First-principles data

SiMe3Cl adsorbed on Ge(100)-(2×1), with one OH and one H on each dimer, and every OH on the same side of the row, non-dissociative adsorption, θ = 0.78 nm⁻² by RPBE-D3//r²SCAN+rVV10 (remark: not checked against measurements; at best metastable, as a reacted form is lower in r2SCAN+rVV10) -> energy of adsorption, negative when adsorption is favorable -0.45 eV